Simulation summary

compound  space group  system  lab value  method  result
berndtite (SnS2)  P-3m1, #164  nanosheet, 2-layer slab  SnS2 (P-3m1): electron affinity = 4.16 eV (single crystal, 300 K, slight surface contamination, possible band bending, XPS and IPES)  PBE+D3(BJ)  electron affinity 5.20 eV
CoNiCu  -  (100) surface slab, approximately 12 Å in thickness, {0001}-oriented with respect to the parent hexagonal axes  -  DFT (PBEsol)  lattice constant a 2.450 Å; lattice constant b 4.302 Å; mean distance to the nearest neighbour 2.427 Å; height between the outermost atoms 10.18 Å
Zr4GaAl3  Pmmm  -  -  AM05  calculated band gap 0.00 eV
Al2GaAs3  Imm2  -  -  HSE06@PBE  calculated band gap 2.06 eV
NbMo  Cmmm, #65  -  -  DFT (PBE)  volume 16.7 Å³/atom
NaSnN  P63mc, #186  (11-20) face, 8.3 Å thick film  -  HSE06 hybrid DFT  ionization energy 3.84 eV
AlYO3  P3m1, #156  (11-20) face, 5.0 Å thick film  -  HSE06@PBE  ionization energy 7.34 eV
Pb2CaWO6  I4/m, #87  -  -  r2SCAN meta-GGA  volume 14.1 Å³/atom